A nearest-neighbor Cr$_{\mathrm{i}}$–In$_{\mathrm{Si}}$ pair in diamond cubic elemental silicon [No. 227] (charge +1, spin 2, about Cs symmetry, nucleus: Si with 4 Si at 2.32 to 2.42 Å and 1 Cr at 2.52 Å, 2.52 Å from the atom with the most spin, mean of 2 alike) was studied in DFT-HSE06 (remark: the isotropic part lacks core polarization), where its ²⁹Si principal hyperfine coupling constant (smallest in magnitude) equals 5.88 MHz, its middle principal silicon-29 HFC value by magnitude equals 7.40 MHz and its ²⁹Si A-tensor eigenvalue of greatest magnitude equals 9.61 MHz. Within DFT-HSE06, a nearest-neighbor P$_{\mathrm{Si}}$–Mg$_{\mathrm{Si}}$ pair in 4H-carborundum (4H polytype, charge +1, spin 1, on the quasi-cubic site of Si and the quasi-cubic site of Si, about C1 symmetry, nucleus: Si with 4 C at 1.85 to 1.89 Å, 3.77 Å from the atom with the most spin) (remark: the isotropic part lacks core polarization) is found to have a ²⁹Si principal hyperfine coupling constant (smallest in magnitude) of 14.4 MHz, a middle principal silicon-29 HFC value by magnitude of 14.6 MHz and a ²⁹Si A-tensor eigenvalue of greatest magnitude of 15.3 MHz.